First-principles data

fluorinated α-Al$_2$O$_3$(0001) with 15.3 F/nm², reaction Al(dmae)* + F* + Hdmae(g) → Al(dmae)2* + HF(g) (dmae = 2-dimethylaminoethoxide) at a top Al atom (originally bonded to 3 O and 3 F), lateral cell area of 1.37 nm² / rev-vdW-DF2//r²SCAN+rVV10 (remark: not checked against measurements; a state may be metastable) / reaction energy of the ligand's uptake: 0.52 eV
fluorine-terminated rutile SnO$_2$(110) at 9.3 F nm⁻², reaction SnH* + F* + H2(g) → SnH2* + HF(g) at a top Sn atom (originally bonded to 5 O and 1 F), lateral cell area of 1.29 nm² / ωB97M-V//r²SCAN+rVV10 (remark: not checked against measurements; a state may be metastable; sensitive to the slab's thickness) / reaction energy of the ligand's uptake: 2.57 eV